Calculated properties

| crystal | symmetry | system | method | surface energy of the most stable (210) termination [J/m2] | Φ_(210) (most stable termination) [eV] |
|---|---|---|---|---|---|
| Y3AlC3 | Pmma | face: (2 1 0) | r²SCAN+rVV10 | 1.24 | 2.91 |